We ran HSE06@PBE on a (010)-oriented surface of CdHg$_2$Zn$_3$Se$_6$ (cadmium mercury zinc selenide) (space group Cm, No. 8) (d$_{slab}$ = 12.7 Å) and found that its calculated E$_g$ (direct) is 1.635 eV.
We ran PBE0@PBE on Cd3HgMgTe5 (space group Cm) and found that its calculated VBM–CBM gap is 1.64 eV.